| Crystal | Space group | Case | Functional | Remark | Result |
|---|---|---|---|---|---|
| zirconium vanadium nitride Zr2VN2 | C2/m, no. 12 | (110)-oriented surface, d_slab = 16.4 Å | DFT (PBEsol) | - | specific surface energy 2.84 J/m^2 |
| CsAg2Cl3 | Cmcm | - | DFT (PBEsol) | - | theoretical band-gap energy 2.32 eV |
| lanthanum copper oxide LaCu2O4 | I4_1/a, no. 88 | Va_Cu× defect, supercell of 28 atoms | HSE06 hybrid DFT | - | electronic density of states near the Fermi level (within about 0.4 eV) 0.002 states/eV per atom; total magnetization of the cell 1 Bohr magnetons; maximum site-projected spin moment 0.686 Bohr magnetons |
| ScGe | Pnma | Pb substituting for Ge, 25% Pb | HSE06 hybrid DFT | - | electronic density of states near the Fermi level (within about 0.4 eV) 0.397 states/eV per atom |
| In5Ga3 | Fmmm | - | r²SCAN+D3(BJ) | - | volume per atom 22.8 Å3/atom |
| BaCoO3 (barium cobaltite) | Cmcm, no. 63 | (100)-oriented surface, d_slab = 8.5 Å | HSE06 hybrid DFT | doubtful: it includes the strain energy of another functional's geometry | specific surface energy 0.63 J/m^2 |
| In3Te4 | R-3m | Sr substituting for In (site 1 of 2), 1 in 12 | SevenNet-0 (machine-learned potential) | doubtful: it includes the strain energy of another functional's geometry | ΔE_sub -2.34 eV |
| Si8C7Ge | F-43m, no. 216 | N_C defect (site 2 of 2), substitution level 1/28 | HSE06 hybrid DFT | doubtful: it includes the strain energy of another functional's geometry | ΔE_sub -0.45 eV |
| yttrium palladium antimonide Y2Pd6Sb3 | P-62m, no. 189 | (10-10)-oriented surface, d_slab = 6.6 Å | r2SCAN meta-GGA | - | E_vac − EF 4.17 eV |
| ordered Sr1.5Ca2.5NiS6 | R32, no. 155 | - | optPBE-vdW | doubtful: it includes the strain energy of another functional's geometry | formation energy per atom -1.69 eV per atom |
| Cd5HgS4Se2 | P3m1 | neutral Cd vacancy (site 4 of 5), 36-atom cell | DSH | doubtful: the moment doesn't fit the electron count, so bands are partly filled on this k-mesh | theoretical widest gap in the density of states around EF 1.058 eV; theoretical electronic gap between occupied and empty levels 0.000 eV; total magnetization of the cell 1 Bohr magnetons; maximum site-projected spin moment 0.395 Bohr magnetons |
| potassium calcium arsenide KCaAs | P4/nmm, no. 129 | - | HSE06 hybrid DFT | - | unit-cell parameter a 5.118 Å; unit cell dimension c 7.702 Å; calculated density 2.536 g cm⁻³; mean nearest-neighbor separation 3.077 Å; separation of the closest pair of atoms 2.957 Å |